Computed values

DFT-PBEsol run on iron boride (FeB) in Cmcm, #63, uniaxial strain ∥ [010]: +1% finished: element-resolved orbital moment for the most magnetic element = 0.028 μ_B, strain energy Es = 0.871 meV/atom, tension-positive uniaxial stress = 3.414 GPa
DFT (LDA) run on bcc Fe, uniaxial strain ∥ [111]: -0.8% finished: element-resolved orbital moment for the most magnetic element = 0.055 μ_B, strain energy Es = 1.019 meV/atom, tension-positive uniaxial stress = -3.392 GPa
DFT (LDA) run on intermetallic Fe₂Co₅Ni in I4/mmm, #139 finished: element-resolved orbital moment for the most magnetic element = 0.050 μ_B, polycrystalline Poisson's ratio ν (Hill average) = 0.283, vL (polycrystal) = 6.287 km s⁻¹, aggregate shear-wave velocity VS = 3.459 km s⁻¹, Debye temperature from elastic constants = 530.2 K
DFT (LDA) run on intermetallic PtCo₃ in Imm2, #44 finished: element-resolved orbital moment for the most magnetic element = 0.067 μ_B
DFT-PBEsol run on strontium manganese fluoride (SrMnF₆) in P312, #149, same cell size and shape as CaMnF₆ (remark: doubtful: the differences between the cells may be largely numerical noise or rounding) finished: element-resolved orbital moment for the most magnetic element = -0.024 μ_B
rVV10 run on intermetallic NbMn₂Fe in P4/mmm, #123, same cell size and shape as NbRu₂Fe finished: element-resolved orbital moment for the most magnetic element = 0.069 μ_B
DFT-PBEsol run on D03-ordered Fe₃Al, (111) in-plane biaxial strain of +2% finished: element-resolved orbital moment for the most magnetic element = 0.057 μ_B, strain energy Es = 11.46 meV/atom, average in-plane stress (tensile positive) = 8.229 GPa
DFT (LDA) run on intermetallic Mn₂FeCo in Imm2, #44 finished: element-resolved orbital moment for the most magnetic element = 0.044 μ_B